First-principles data

hexagonal InSnSb [P63mc], (11-20) face, 8.5 Å film by HSE06 hybrid DFT => density of states within about 0.2 eV of the Fermi level 0.268 states/eV per atom
monoclinic Sn2S3Se [Cm], 2D form, 2 layers by HSE06@PBE => calculated smallest direct gap 1.825 eV
monoclinic Tl2WCl4Br2 [C2/m] by r2SCAN meta-GGA => density of states within about 0.2 eV of the Fermi level 1.147 states/eV per atom
orthorhombic Ba2WO5 [Pnma], Ca at the Ba position (site 1 of 2), 1 in 8 by HSE06 hybrid DFT => lattice constant a 7.448 Å, lattice constant b 5.715 Å, lattice constant c 11.32 Å, mean distance from the doped site to its 10 nearest neighbours 2.812 Å, change in volume per atom -1.828 %
Ca4AuZn [P4/mmm], neutral Au vacancy, 24-atom cell, from the pure elements by r2SCAN meta-GGA => defect formation energy 1.9 eV
orthorhombic Hg2GeTe4 [Fmm2] by DFT (PBEsol) => mean electron mass 0.05 electron masses
YSc2PtGa3Ge2 [Amm2], (010) surface, 5.9 Å film by DFT (PBEsol) => density of states within about 0.2 eV of the Fermi level 0.383 states/eV per atom
Y3C2, (11-20) thin film, about 7 Å thick, with Sc for the outermost Y by rev-vdW-DF2 => work function 2.8 eV